We ran DFT (LDA) on CuAuSn (I4/mmm) (under biaxial strain of +1.5% in the (001) plane, other dimensions fixed) and found that its density of states within about 0.2 eV of the Fermi level is 0.314 states/eV per atom.
We ran optB88-vdW on BaZrIr (P4/nmm) and found that its density of states within about 0.2 eV of the Fermi level is 1.002 states/eV per atom.
When NbZr3CN3 (Pmm2) is calculated with HSE03 (remark: doubtful: the k-mesh, or the interpolation on it, may be too coarse), the density of states within about 0.2 eV of the Fermi level is 0.265 states/eV per atom.
When TiRu4 (I4/m) is calculated with DFT (LDA), the density of states within about 0.2 eV of the Fermi level is 1.169 states/eV per atom.